Simulation summary

double perovskite Ba2YNbO6, (111)-plane biaxial strain: +2%, cell clamped out of plane / PBEsol / softest optical mode frequency at q = 0 (negative if unstable) -85.92 cm^-1 / orientationally averaged electronic relative permittivity εr,∞ 4.867 / polarization-averaged long-wavelength refractive index 2.206 / ne − no -0.003
SnGeO4 [Cmmm], +1.5% uniaxial strain along [100], other dimensions held / AM05 / softest optical mode frequency at q = 0 (negative if unstable) 72.08 cm^-1
glaserite-type K3NaCr2O8, at a pressure of 6 GPa / PBE / softest optical mode frequency at q = 0 (negative if unstable) 44.04 cm^-1
hexagonal HfB2 / optB88-vdW / softest optical mode frequency at q = 0 (negative if unstable) 423.9 cm^-1
AuAgCd2 [Fm-3m] / PBEsol / softest optical mode frequency at q = 0 (negative if unstable) 85.48 cm^-1
CsLaCl4 [R-3m], at a pressure of 6 GPa / WC / softest optical mode frequency at q = 0 (negative if unstable) 49.34 cm^-1
MgSiO3 [C2/m], +1.5% uniaxial strain along [010] / SevenNet-0 (machine-learned potential) / softest optical mode frequency at q = 0 (negative if unstable) 139.6 cm^-1
ScTaO4 [Pc] / PBEsol / softest optical mode frequency at q = 0 (negative if unstable) 130.8 cm^-1 / orientationally averaged electronic relative permittivity εr,∞ 5.623 / polarization-averaged long-wavelength refractive index 2.371
Cu2Co3Ni3 [P4mm] / MACE-MPA-0 (machine-learned potential) / softest optical mode frequency at q = 0 (negative if unstable) 136.0 cm^-1
MgMn6Ga3As3 [P-6m2] / PET-OMat-S (machine-learned potential) / softest optical mode frequency at q = 0 (negative if unstable) 94.25 cm^-1
B20 CoGe, at a pressure of 10 GPa / r²SCAN / softest optical mode frequency at q = 0 (negative if unstable) 157.1 cm^-1
marcasite-type RuP2 / RPBE / softest optical mode frequency at q = 0 (negative if unstable) 186.7 cm^-1
Hf6AlC7 [R-3m] / SevenNet-0 (machine-learned potential) / softest optical mode frequency at q = 0 (negative if unstable) 53.11 cm^-1
NbMoN2 [P-6m2] / PBEsol / softest optical mode frequency at q = 0 (negative if unstable) 185.6 cm^-1
KHF2 [I4/mcm], (110) biaxial strain, ε = -1.2% / LDA / softest optical mode frequency at q = 0 (negative if unstable) 100.5 cm^-1 / orientationally averaged electronic relative permittivity εr,∞ 2.040 / polarization-averaged long-wavelength refractive index 1.428; vs experiment: unstrained KHF2 (I4/mcm): refractive index = 1.342 (single crystal, at 589 nm, along c)
Mn3Co3In2 [P-4m2] / PET-OMat-S (machine-learned potential) / softest optical mode frequency at q = 0 (negative if unstable) 48.29 cm^-1